First-principles data

Crystal	System	Method	Remark	P_min (q = 0), lowest principal value of the elastic dipole tensor Pij (P > 0 for expansion) [eV]	Middle principal value of the elastic dipole tensor Pij at q = 0 (positive = expands the crystal) [eV]	Highest principal component of the elastic dipole tensor, P_max (charge state 0, positive for expansion of the host) [eV]
gallium nitride	Si_Ga-Zn_Ga complex, charge-state-specific ground-state geometry	r2SCAN	not checked against measurements	-5.3	-5.1	-4.2